H6 Mn1 Na1 Sr1 (space group No. 216)
functional: r²SCAN
NN Mn–H separation: 1.65 Å
NN Na–H separation: 2.62 Å
NN Sr–H separation: 2.62 Å

Au1 Bi6 Pd3 Sb2 (space group No. 148)
functional: r2SCAN+rVV10
bandgap calculated with spin–orbit coupling (SOC): 0.00 eV